Simulation summary

crystal  space group  system  functional  result  lab value
SnGeTe2  R-3m  +6.75% shear strain between [1-100] and [0001]  PBE  calculated E_gap 0.00 eV  -
CrFeNi4O8  C2/m  -  r2SCAN  magnetic moment 0.43 μ_B/atom  -
ZnO  -  -2% uniaxial strain along [11-20]  Tersoff (force field)  min. optical phonon freq. at Γ (imag. as negative) 84.34 cm⁻¹  -
Heusler Co2MnGa  Fm-3m  -  PBE  stiffness matrix element C12 164.6 GPa; stiffness matrix element C44 143.2 GPa; largest local spin magnetic moment μ_spin 2.727 μB; Poisson's ratio from the Hill-averaged bulk and shear moduli 0.303; polycrystalline longitudinal sound velocity 5.974 km/s; isotropic aggregate V_S 3.177 km/s  ordered moment = 3 μB (L21, for Mn)
GeBi2Se4  -  ultrathin sheet  r2SCAN  cell parameter a 4.072 angstrom; average distance from each atom to its closest neighbor 2.820 angstrom; geometric thickness (center to center of the outermost atoms) 10.75 angstrom  -
CdZn2Te3  I-4m2  +1.5% shear strain between [001] and [110]  PBEsol  elastic strain energy 0.560 meV/atom; shear component of the stress tensor 0.398 GPa  -
KNbO3  P4mm  -  optB88-vdW  ΔE (vs. Pm-3m phase) -4.26 meV/atom  -
Co  Fd-3m  -  PBE+rVV10L  magnetic moment 1.73 μ_B/atom  Co (hexagonal): saturation moment per atom = 1.715 μB (saturation moment at 0 K)